Calculated properties

ZrTaNbVC4 (space group R3m, No. 160), +2% (0001) biaxial strain | DFT-PBEsol | a-axis lattice constant: 3.195 Å | c lattice constant: 30.14 Å | calculated density: 8.676 g/cm³ | average nearest-neighbor distance ⟨dNN⟩: 2.210 Å | minimum first-shell coordination distance d_min of Zr: 2.289 Å | longest Zr bond length in the first coordination shell: 2.319 Å